Calculated properties

[HSE06] Co6NbTa6 (R-3m), (10-11)-oriented surface, 12.6 Å film (remark: doubtful: it includes the strain energy of another functional's geometry): surface energy per unit area = 3.2 J m-2
[HSE03] Nb5Sn (Cmmm), (100)-oriented surface, 6.9 Å film (remark: doubtful: it includes the strain energy of another functional's geometry): surface energy per unit area = 2.2 J m-2
[r2SCAN] CoP2Ru (P2_1/m), (001)-oriented surface, 11.5 Å film: surface energy per unit area = 1.7 J m-2
[HSE06] Ru6TaTi5 (Immm), (001)-oriented surface, 6.5 Å film (remark: doubtful: it includes the strain energy of another functional's geometry): surface energy per unit area = 2.9 J m-2
[HSE06] Ti2W (P21/m), (010) surface, 6.7 Å film (remark: doubtful: it includes the strain energy of another functional's geometry): surface energy per unit area = 2.4 J m-2
[HSE06] CoGa2Ir (P4/mmm), (110)-oriented surface, 4.2 Å film (remark: doubtful: it includes the strain energy of another functional's geometry): surface energy per unit area = 1.3 J m-2
[PBEsol] Rb2CaSn2Se4 (C2/m), (100) surface, 7.7 Å film: surface energy per unit area = 0.2 J m-2
[r2SCAN-L] IrRhGe4 (I41/amd), (100) surface, 8.3 Å film (remark: doubtful: it includes the strain energy of another functional's geometry): surface energy per unit area = 1.0 J m-2